Q: What does HSE06 hybrid DFT give for Zn(N3)2 (space group C2, #5)?
A: The ΔHf is 0.5 eV per atom.
As measured, Zn(N3)2 (phase not stated) has a formation enthalpy of 52 kcal/mol (298.15 K).

Q: What does r2SCAN meta-GGA give for the BaO3 (1 0 0) surface (space group Aea2, #41)?
A: The γ_surf is 0.4 J/m^2.

Task: estimate the r2SCAN meta-GGA result for TlSrVO4 (space group P212121).
Answer: clamped-ion permittivity ε∞ computed with the r2SCAN functional 4.18

Task: estimate the a hydrogen-like model (on r²SCAN's band mass) result for an Al interstitial defect (Al_i) in HgCdSeS (space group R3m, #160) (remark: a hydrogen-like estimate).
Answer: donor ionisation energy (EC − ED) 0.00 eV and depth of the deepest CTL from the closest band edge 0.04 eV

Q: What does r2SCAN meta-GGA give for a neutral vacancy on the Cu sublattice (V_Cu) in Cu2HgSiSeS3 (space group Cm, #8)?
A: The vacancy-induced change in total magnetic moment is 0.00 μB.

Task: estimate the r2SCAN meta-GGA result for Ga2AlN3 (space group Cmc2_1, #36).
Answer: volume 11 Å³/atom

Task: estimate the r2SCAN meta-GGA result for Cu4FeS4 (space group I-42m, #121).
Answer: net magnetization 0.4 μB/atom

Q: What does derived from a search for surface states (r²SCAN+rVV10) give for Ag3AsS4 (space group Pmn2_1, #31)?
A: The semi-local surface gap normalised to the bulk value, Eg,surf/Eg,bulk is 86 %.

Task: estimate the r2SCAN meta-GGA result for Nb6Ni7 (space group R-3m, #166).
Answer: ΔHf -0.2 eV per atom

Task: estimate the r2SCAN meta-GGA result for AlSi31C32 (space group P-43m, #215) (nonmagnetic calculation).
Answer: volume 10 Å³/atom

Task: estimate the r²SCAN+rVV10 result for the Mg2InTaO6 (11-20) surface (space group R3, #146) (remark: from the mean of two faces 0.4 eV apart; a learned potential puts a cut that couldn't be used 0.25 J/m² lower).
Answer: EA (semi-local DFT) 3.00 eV and E_vac − E_VBM (semilocal DFT) 7.48 eV

Q: What does HSE06 hybrid DFT give for Tl3AsO4 (space group P6_3, #173)?
A: The net magnetization is 0.0 μB/atom.